Q: What does r2SCAN+rVV10 give for a CuInP2S6-type monolayer of CuInP2Se6 at the transition state of uniform polarization reversal (the polar form is taken with its dipole pointing up, doped by two symmetric gates, carriers at 300 K, atoms held fixed) (remark: not checked against measurements)?
A: The electronic free energy relative to its polar form with 10×10¹³ holes per cm² is -63.02 meV per 10-atom cell, the electronic free energy relative to its polar form with 3×10¹³ holes per cm² is 56.53 meV per 10-atom cell, the electronic free energy relative to its polar form with 1×10¹³ holes per cm² is 95.48 meV per 10-atom cell, the electronic free energy relative to its polar form with no carriers is 115.50 meV per 10-atom cell, the electronic free energy relative to its polar form with 1×10¹³ electrons per cm² is 113.91 meV per 10-atom cell and the electronic free energy relative to its polar form with 3×10¹³ electrons per cm² is 108.73 meV per 10-atom cell.